Computed values

- Cs4SnTe3S [R3m]: DFT-HSE06 (remark: doubtful: it includes the strain energy of another functional's geometry) E_mix (ref. Cs4SnS4 and Cs4SnTe4, both P-43m) 14.09 meV atom⁻¹